Calculated properties

gas-phase reaction SiF4(OH2) → SiF4 + H2O by PBE0-D3(BJ) (remark: a ligand is only loosely held) => Si-O bond length to the leaving ligand in the reactant 2.833 angstrom, total Mayer-Wiberg bond order to the leaving ligand 0.06, net Bader charge on the leaving group in the reactant 0.02 e, ΔE$_{elec}$ for dissociation into unrelaxed fragments 21 kJ mol⁻¹
gas-phase reaction SiCl(OiPr)3 → SiCl(OiPr)2 + OiPr by PBE0-D3(BJ) => Si-O bond length to the leaving ligand in the reactant 1.613 angstrom, total Mayer-Wiberg bond order to the leaving ligand 0.80, relaxed force constant of the breaking bond 520 N/m, net Bader charge on the leaving group in the reactant -0.81 e, ΔE$_{elec}$ for dissociation into unrelaxed fragments 514 kJ mol⁻¹